r2SCAN shifted to the HSE06 gap predicts that MgTiPt2Sb2 (I-42d) has a refractive index n (λ → ∞) of 4.23, a high-frequency dielectric constant of 17.9, an optical constant n at 589 nm of 4.70, a birefringence in the long-wavelength limit of 0.023, an optical birefringence at 589 nm of 0.085 and a direct absorption edge (α = 1 μm⁻¹) of 1.07 eV.
r2SCAN+rVV10 shifted to the HSE06 gap predicts that monoclinic C$_3$H$_3$O$_3$F$_4$ (No. 15) has a refractive index n (λ → ∞) of 1.47, a high-frequency dielectric constant of 2.16, an optical constant n at 589 nm of 1.48, a birefringence in the long-wavelength limit of 0.026, an optical birefringence at 589 nm of 0.025 and an Abbe number (ν$_d$) of 77.
r2SCAN+rVV10 shifted to the HSE06 gap predicts that triclinic C$_{12}$H$_{18}$CdN$_{10}$O$_{10}$P$_2$ (No. 2) has a refractive index n (λ → ∞) of 1.73, a high-frequency dielectric constant of 2.98, an optical constant n at 589 nm of 1.77, a birefringence in the long-wavelength limit of 0.369, an optical birefringence at 589 nm of 0.423 and an Abbe number (ν$_d$) of 23.
r2SCAN+U shifted to the HSE06 gap predicts that tetragonal TiOF (No. 92) has a refractive index n (λ → ∞) of 1.90, a high-frequency dielectric constant of 3.61, an optical constant n at 589 nm of 1.96, a birefringence in the long-wavelength limit of 0.047, an optical birefringence at 589 nm of 0.046 and a direct absorption edge (α = 1 μm⁻¹) of 2.87 eV.